First-principles data

[B3PW91] orthorhombic ordered AlP0.25As0.75 (Amm2, orthorhombic), in the Ga4PAs3 lattice: calculated band gap = 2.58 eV
[PBEsol] hexagonal Y6FeBi2 (P-62m, hexagonal): electronic density of states near the Fermi level (within about 0.2 eV) = 1.017 states/eV per atom, spin polarization P close to the Fermi level = 14.38 %, largest local spin magnetic moment μ_spin = 1.332 μB
[PBEsol+DMFT] hexagonal CdMoN2 (P6_3mc, hexagonal), ε_[0001] = -1.5%, uniaxial: calculated band gap = 0.00 eV
[PBEsol] hexagonal IrNi5 (P-62m, hexagonal), biaxial ε∥ = -0.75%, (0001) plane: lattice constant a = 4.301 Å, lattice constant c = 4.128 Å, theoretical density = 12.20 g/cm3, average nearest-neighbor distance ⟨dNN⟩ = 2.479 Å, shortest Ni–neighbor distance in the first coordination shell = 2.474 Å, distance from Ni to its farthest first-shell neighbor = 2.519 Å